Formula  Symmetry  Theory  Result
TlMo4O6  P4/mbm  DFT-r2SCAN  atomic volume 12.4 Å^3/atom
BaAgRuO5  Imma  DFT-r2SCAN  current spin polarization along the optimal direction 0.0 %; largest altermagnetic band splitting 0.00 eV; average AM spin splitting 0.000 eV; altermagnetic (AM) stabilisation energy ΔE = min(E_non-AM) − min(EAM) -42.6 meV per magnetic atom
cesium tetrafluoromanganate(II) (Cs2MnF4)  I4/mmm  r2SCAN+U  mass per unit volume 4.76 g/cm³; formation energy ΔEcp relative to the most competing phases -14 meV/atom
Cs7K7As2Te4  P3m1  DFT-PBE  E_f -0.72 eV atom⁻¹